At the r²SCAN ΔSCF on r²SCAN+rVV10 geometries level, a surface Si atom (bonded to 3 Si, and to Si of the adsorbate; 0.3 Å below the adsorbate-free surface's top heavy atom) beside reacted SiCl4 (split into Cl3Si (on Si) and Cl (on Si)) on clean Si(100)-p(2×2) surface with asymmetric dimers (surface coverage 0.85 nm⁻²) (remark: its lab check passed, but had no case like this; other products may be lower) shows a Si 2p3/2 binding energy (referenced to the vacuum level of the adsorbate-free surface, calibrated to one measured line) of 104.47 eV, a ΔBE(Si 2p3/2) vs. the substrate peak of 0.23 eV, an initial-state contribution to the Si 2p3/2 core-level shift relative to the substrate peak of 0.13 eV and a final-state contribution to the Si 2p3/2 core-level shift relative to the substrate peak of 0.10 eV.
At the RPBE ΔSCF on r²SCAN+rVV10 geometries level, a surface Si atom (bonded to 3 Co and Si, and to C of the adsorbate; level with the adsorbate-free surface's top heavy atom) beside intact adsorbed MgCp2 on clean CoSi₂(111) surface with Si–Co–Si trilayer termination (surface coverage 0.91 nm⁻²) (remark: its lab check passed, but had no case like this; partly dissociated, with a bond stretched by over 18%) shows an E_B(Si 2p3/2) (E_F = 0, calibrated to one experimental line) of 99.38 eV and a ΔBE(Si 2p3/2) vs. the substrate peak of -0.11 eV.
At the PBEsol ΔSCF on r²SCAN+rVV10 geometries level, a surface Si atom (bonded to 4 Ni and Si, and to B of the adsorbate; 0.1 Å above the adsorbate-free surface's top heavy atom) beside reacted BCl3 (split into BCl2 (on Ni and Si) and Cl (on Si)) on clean NiSi(010) surface (indexed in Pnma with b as the shortest axis) (surface coverage 0.89 nm⁻²) (remark: its lab check passed, but had no case like this; the thin slab distorts; the surface is metastable, as it has a lower form; other products may be lower) shows an E_B(Si 2p3/2) (E_F = 0, calibrated to one experimental line) of 99.09 eV and a ΔBE(Si 2p3/2) vs. the substrate peak of -0.67 eV.
According to PBEsol ΔSCF on r²SCAN+rVV10 geometries, a Si atom (bonded to 4 Mo of the surface) of reacted SiH2I2 (split into Si (on Mo), 2 × H (on Mo) and 2 × I (on Mo)) on pristine molybdenum (110) substrate (surface coverage 0.89 nm⁻²) (remark: its lab check passed, but had no case like this; other products may be lower) has an E_B(Si 2p3/2) (E_F = 0, calibrated to one experimental line) of 98.46 eV.
According to PBEsol ΔSCF on r²SCAN+rVV10 geometries, a surface Si atom (bonded to O and 2 C, and to O of the adsorbate; 1.3 Å below the adsorbate-free surface's top heavy atom) beside reacted H2O2 (split into CH4O (with CH3 from the slab, with no bond to the surface) and OH (on Si)) on silylated SiO₂ (α-cristobalite, (101) face) with 2.4 –OSi(CH₃)₃ and 2.4 residual OH per nm² (surface coverage 0.61 nm⁻²) (remark: its lab check passed, but had no case like this; one of several forms of this termination; other products may be lower) has a Si 2p3/2 binding energy (referenced to the vacuum level of the adsorbate-free surface, calibrated to one measured line) of 105.80 eV and a ΔBE(Si 2p3/2) vs. the substrate peak of -1.79 eV.
At the r²SCAN ΔSCF on r²SCAN+rVV10 geometries level, a surface Si atom (bonded to 4 Ti and 3 Si, and to Si of the adsorbate; level with the adsorbate-free surface's top heavy atom) beside reacted SiH2(NHtBu)2 (split into C8H21N2Si (on Si and Ti) and H (on Si)) on clean (001) face of TiSi₂ in the C54 structure (surface coverage 0.64 nm⁻²) (remark: its lab check passed, but had no case like this; the thin slab distorts; the surface is metastable, as it has a lower form; other products may be lower) shows an E_B(Si 2p3/2) (E_F = 0, calibrated to one experimental line) of 99.22 eV, a ΔBE(Si 2p3/2) vs. the substrate peak of 0.24 eV, an initial-state contribution to the Si 2p3/2 core-level shift relative to the substrate peak of 0.24 eV and a final-state contribution to the Si 2p3/2 core-level shift relative to the substrate peak of 0.00 eV.
According to r²SCAN ΔSCF on r²SCAN+rVV10 geometries, a Si atom (in H3NSi3; bonded to H and N, and to 3 Ir of the surface) of reacted trisilylamine (split into H3NSi3 (on Ir) and 6 × H (on Ir)) on bare Ir(111) (coverage 0.98 per nm²) (remark: its lab check passed, but had no case like this; other products may be lower) has an E_B(Si 2p3/2) (E_F = 0, calibrated to one experimental line) of 100.19 eV.
At the PBEsol ΔSCF on r²SCAN+rVV10 geometries level, a Si atom (in ClSi; bonded to Cl, and to 2 Ru of the surface) of reacted SiH2Cl2 (split into ClSi (on Ru), 2 × H (on Ru) and Cl (on Al and Ru)) on clean RuAl(110) surface (surface coverage 1.00 nm⁻²) (remark: its lab check passed, but had no case like this; other products may be lower) shows an E_B(Si 2p3/2) (E_F = 0, calibrated to one experimental line) of 99.90 eV.
According to r²SCAN ΔSCF on r²SCAN+rVV10 geometries, a Si atom (bonded to 3 Cl, and to Ti of the surface) of intact adsorbed Si2Cl6 on clean TiN(100) surface (surface coverage 0.86 nm⁻²) (remark: its lab check passed, but had no case like this; partly dissociated, with a bond stretched by over 18%) has an E_B(Si 2p3/2) (E_F = 0, calibrated to one experimental line) of 101.70 eV.
According to r²SCAN ΔSCF on r²SCAN+rVV10 geometries, a Si atom (bonded to 3 C and Cl) of intact adsorbed SiMe3Cl on pristine ruthenium (0001) substrate (surface coverage 0.99 nm⁻²) (remark: its lab check passed, but had no case like this; at best metastable, as a reacted form is lower) has an E_B(Si 2p3/2) (E_F = 0, calibrated to one experimental line) of 101.30 eV.
At the HSE06 ΔSCF on r²SCAN+rVV10 geometries level, a Si atom (in C3H9Si; bonded to 3 C, and to O of the surface) of the adsorbed product of the step O-H* + SiMe3(NMe2) → O-SiMe3* + HNMe2 on hydroxylated (0001) slab of hexagonal La₂O₃ (OH coverage: 10.0 nm⁻²) (surface coverage 0.83 nm⁻²) (remark: its lab check passed, but had no case like this; one of several forms of this termination; the surface is metastable, as it has a lower form; the product may have lower forms; a little less sure, as it converged slowly) shows a Si 2p3/2 binding energy (referenced to the vacuum level of the adsorbate-free surface, calibrated to one measured line) of 104.55 eV.
At the PBEsol ΔSCF on r²SCAN+rVV10 geometries level, a Si atom (in Cl2Si; bonded to 2 Cl, and to N of the surface) of the adsorbed product of the step N-SiCl3* + H → N-SiCl2* + HCl (earlier: SiCl4 binds at N-H and loses Cl as HCl) on (0001)-oriented β-Si₃N₄ with surface concentrations of 6.0 × 10¹⁴ NH₂/cm² and 6.0 × 10¹⁴ NH/cm² (surface coverage 0.67 nm⁻²) (remark: its lab check passed, but had no case like this; the product may have lower forms; less sure, as electrons probably drifted into a level that the hole pulls down) shows a Si 2p3/2 binding energy (referenced to the vacuum level of the adsorbate-free surface, calibrated to one measured line) of 106.09 eV and a ΔBE(Si 2p3/2) vs. the substrate peak of 1.54 eV.
At the RPBE ΔSCF on r²SCAN+rVV10 geometries level, a Si atom (in SiH; bonded to H, and to 3 Rh of the surface) of reacted SiH2I2 (split into SiH (on Rh), H (on Rh) and 2 × I (on Rh)) on bare Rh(111) (coverage 1.01 per nm²) (remark: its lab check passed, but had no case like this; other products may be lower) shows an E_B(Si 2p3/2) (E_F = 0, calibrated to one experimental line) of 99.13 eV.
At the r²SCAN ΔSCF on r²SCAN+rVV10 geometries level, a Si atom (in I3Si; bonded to 3 I, and to O of the surface) of reacted SiI4 (split into I3Si (on Al and O) and I (on Al)) on clean α-Al₂O₃(0001) slab (surface coverage 0.73 nm⁻²) (remark: its lab check passed, but had no case like this; other products may be lower) shows a Si 2p3/2 binding energy (referenced to the vacuum level of the adsorbate-free surface, calibrated to one measured line) of 107.84 eV.
At the r²SCAN ΔSCF on r²SCAN+rVV10 geometries level, a Si atom (bonded to 2 N and 2 C) of intact adsorbed SiMe2(NMe2)2 on pristine cobalt (0001) substrate (surface coverage 1.19 nm⁻²) (remark: its lab check passed, but had no case like this; the hole is probably overscreened in this small cell) shows an E_B(Si 2p3/2) (E_F = 0, calibrated to one experimental line) of 101.83 eV.
At the HSE06 ΔSCF on r²SCAN+rVV10 geometries level, a surface Si atom (bonded to Si and 3 Ge; 1.3 Å below the surface's top heavy atom) of H/Si₀.₅Ge₀.₅(100)-(2×1) with two H per dimer, one on each atom (remark: one random arrangement of the alloy) shows an E_B(Si 2p3/2) (E_vac = 0, calibrated to one experimental line) of 103.99 eV and a ΔBE(Si 2p3/2) vs. the substrate peak of -0.01 eV.
At the PBEsol ΔSCF on r²SCAN+rVV10 geometries level, a Si atom (in C2H6Si; bonded to 2 C, and to 3 W of the surface) of the adsorbed product of the step SiMe3* → SiMe2* + Me* (earlier: SiMe3(NMe2) dissociates at its bond to NMe2) on bare W(110) (coverage 0.88 per nm²) (remark: its lab check passed, but had no case like this; the product may have lower forms) shows an E_B(Si 2p3/2) (E_F = 0, calibrated to one experimental line) of 99.50 eV.
According to PBEsol ΔSCF on r²SCAN+rVV10 geometries, a Si atom (in H4NSi2; bonded to 3 H and N) of reacted trisilylamine (split into SiH2 (on N and Ta), 3 × H (on Ta) and H4NSi2 (on N and Ta)) on clean (100) facet of the cubic polymorph of TaN (distorted structure) (surface coverage 0.65 nm⁻²) (remark: its lab check passed, but had no case like this; the thin slab distorts; the surface is metastable, as it has a lower form; the slab is probably too thin, so it may be 0.4 eV off; other products may be lower) has an E_B(Si 2p3/2) (E_F = 0, calibrated to one experimental line) of 101.28 eV.